{"formula": "Rb2KInBr4", "sg": "P2/m", "case": "-1% uniaxial strain along [001]", "xc": "PBEsol", "energy relative to the unstrained cell [meV/atom]": 0.148, "uniaxial stress, positive in tension [GPa]": -0.126}
{"formula": "trigonal Al2GaN3", "sg": "P-3m1, trigonal", "case": "shear strain of +2.4% between the [0001] and [1-100] directions", "xc": "r2SCAN", "energy relative to the unstrained cell [meV/atom]": 2.732, "shear stress [GPa]": 4.209}
{"formula": "orthorhombic GeHfMo", "sg": "Pnma, orthorhombic", "case": "+4.5% (100) biaxial strain", "xc": "SevenNet-l3i5 (machine-learned potential)", "energy relative to the unstrained cell [meV/atom]": 35.73, "mean in-plane stress, positive in tension [GPa]": 7.222}
{"formula": "monoclinic Cd3SSe3TeZn2", "sg": "Cm, monoclinic", "case": "+2% strain along [010], no Poisson relaxation", "xc": "rev-vdW-DF2", "energy relative to the unstrained cell [meV/atom]": 2.466, "uniaxial stress, positive in tension [GPa]": 1.416}
{"formula": "rock-salt cadmium sulfide", "case": "-1% (110) biaxial strain", "xc": "PBEsol", "energy relative to the unstrained cell [meV/atom]": 2.011, "mean in-plane stress, positive in tension [GPa]": -1.435}
{"formula": "Si5CGe4", "sg": "I-4m2", "case": "+2.4% shear strain between [110] and [001]", "xc": "HSE06", "energy relative to the unstrained cell [meV/atom]": 2.823, "shear stress [GPa]": 2.012}
{"formula": "rhombohedral Al4As4InSb", "sg": "R3m, rhombohedral", "case": "-0.5% (11-20) biaxial strain", "xc": "PBEsol", "energy relative to the unstrained cell [meV/atom]": 0.509, "mean in-plane stress, positive in tension [GPa]": -0.652}
{"formula": "orthorhombic aluminum tetraoxycarbide (Al4CO4)", "sg": "Cmc21, orthorhombic", "case": "uniaxial strain ∥ [010]: -2%", "xc": "PBEsol", "energy relative to the unstrained cell [meV/atom]": 1.848, "uniaxial stress, positive in tension [GPa]": -2.353}
{"formula": "monoclinic silver carbonate", "case": "shear strain of +1.5% between the [001] and [010] directions", "xc": "r²SCAN+rVV10+SOC", "energy relative to the unstrained cell [meV/atom]": 0.238, "shear stress [GPa]": 0.423}
{"formula": "trigonal CGeSi2", "sg": "P3m1, trigonal", "case": "+2.4% (0001) biaxial strain", "xc": "PET-OMat-S (machine-learned potential)", "energy relative to the unstrained cell [meV/atom]": 8.319, "mean in-plane stress, positive in tension [GPa]": 3.511}
{"formula": "monoclinic HLaS2", "sg": "P21/m, monoclinic", "case": "uniaxial strain ∥ [100]: -2%", "xc": "PBEsol", "energy relative to the unstrained cell [meV/atom]": 1.757, "uniaxial stress, positive in tension [GPa]": -1.286}
{"formula": "hexagonal AgBaP", "sg": "P-6m2, hexagonal", "case": "uniaxial strain ∥ [0001]: -3%", "xc": "r2SCAN", "energy relative to the unstrained cell [meV/atom]": 6.828, "uniaxial stress, positive in tension [GPa]": -2.679}
{"formula": "MoN", "sg": "P63/mmc", "case": "+1.2% biaxial strain in the (11-20) plane", "xc": "SevenNet-0 (machine-learned potential)", "energy relative to the unstrained cell [meV/atom]": 5.076, "mean in-plane stress, positive in tension [GPa]": 6.778}
{"formula": "orthorhombic As3In4N", "sg": "Amm2, orthorhombic", "case": "-0.75% (001) biaxial strain", "xc": "MACE-MPA-0 (machine-learned potential)", "energy relative to the unstrained cell [meV/atom]": 0.522, "mean in-plane stress, positive in tension [GPa]": -0.437}
{"formula": "2H-molybdenum ditelluride", "sg": "P63/mmc, hexagonal", "case": "uniaxial strain ∥ [1-100]: -1.5%", "xc": "rVV10", "energy relative to the unstrained cell [meV/atom]": 1.963, "uniaxial stress, positive in tension [GPa]": -1.592}
{"formula": "trigonal HgSSeZn", "sg": "P3m1, trigonal", "case": "+2% (0001) biaxial strain", "xc": "PBEsol", "energy relative to the unstrained cell [meV/atom]": 5.327, "mean in-plane stress, positive in tension [GPa]": 1.772}